Computed values

DFT (LDA) run on O4SiTi (I-4m2), lattice parameters set to TiGeO4 values finished: computed minimum direct band gap = 2.243 eV
TASK run on zinc-blende SiGe (F-43m), +2.25% uniaxial strain along [110], other dimensions held finished: computed minimum direct band gap = 2.311 eV
DD-RSH-CAM run on Cl4F2GeRb2 (I4/mmm), lattice parameters set to Cs2GeF2Cl4 values finished: computed minimum direct band gap = 7.406 eV
HSE12s run on HLaSe2 (P2_1/m) finished: computed minimum direct band gap = 2.820 eV
DFT (LDA) run on BaO (P6_3mc) finished: computed minimum direct band gap = 2.485 eV [measured: BaO (NaCl type, Fm-3m): smallest direct gap 3.98 eV (single crystal, 2 K, direct gap at X point)]
rVV10 run on CuI (P-3m1) finished: computed minimum direct band gap = 1.336 eV [measured: CuI (sphalerite, F-43m): band gap 2.95 eV (298 K, direct)]
BLYP run on La2LiO2S4Ta (P1) finished: computed minimum direct band gap = 1.733 eV
B3LYP run on BaIInO6 (P312) finished: computed minimum direct band gap = 4.213 eV, VRH shear modulus G = 35.41 GPa, Young's modulus E in the Hill approximation = 92.59 GPa, elastic stiffness coefficient c11 = 170.0 GPa, elastic stiffness coefficient c12 = 87.10 GPa, elastic stiffness coefficient c13 = 42.17 GPa
DFT (LDA) run on Ga2Ru (Fddd), at a pressure of 9 GPa finished: computed minimum direct band gap = 1.010 eV
PBE0-1/3 run on CsNa2O6RbTi2 (Amm2), [100] axis strained uniaxially by +1.2% finished: computed minimum direct band gap = 6.943 eV
HSE06+D3(BJ) run on S4Se2Sn2Zr (Cm), (010) plane strained biaxially by +1.5%, remaining dimensions unchanged finished: computed minimum direct band gap = 1.618 eV, strain energy per atom = 2.893 meV per atom, average of the two in-plane principal stresses (tension taken as positive) = 1.294 GPa
hybrid DFT (HSE06) run on AlAsPSc (R3m) finished: computed minimum direct band gap = 2.255 eV
DSH run on CdCl6RbTl (P312) finished: computed minimum direct band gap = 5.773 eV
hybrid DFT (HSE06) run on AuLaS2 (Pnnm) finished: computed minimum direct band gap = 2.461 eV
revPBE0 run on AgBiO2 (C2/m) finished: computed minimum direct band gap = 4.118 eV
DFT (PBEsol) run on ordered In1.5Ga0.5O3 (R3) finished: computed minimum direct band gap = 1.456 eV
hybrid DFT (HSE06) run on BrCs3F2 (P-3m1) finished: computed minimum direct band gap = 5.417 eV
hybrid DFT (HSE06) run on C6Si5Ti (P3m1) finished: computed minimum direct band gap = 1.977 eV
B1WC run on Bi2O2Se (I4/mmm), -3% biaxial strain in the (110) plane finished: computed minimum direct band gap = 2.298 eV, strain energy per atom = 21.77 meV per atom, average of the two in-plane principal stresses (tension taken as positive) = -6.649 GPa
hybrid DFT (HSE06) run on AsBa3H3P2Zn3 (R3) finished: computed minimum direct band gap = 2.364 eV
HISS run on TlHfS2Cl (P21/m), +3% uniaxial strain along [010], other dimensions held finished: computed minimum direct band gap = 2.647 eV
DFT (PBEsol) run on AlGa2N4Y (Pmm2), lattice parameters set to ScGa2AlN4 values finished: computed minimum direct band gap = 2.454 eV
hybrid DFT (HSE06) run on InO2Sc (P6_3/mmc) finished: computed minimum direct band gap = 0.948 eV, hole effective mass (harmonic mean over directions) = 0.249 m0
HSE12 run on Hf2Se4Te2Zr (P3m1) (remark: doubtful) finished: computed minimum direct band gap = 1.105 eV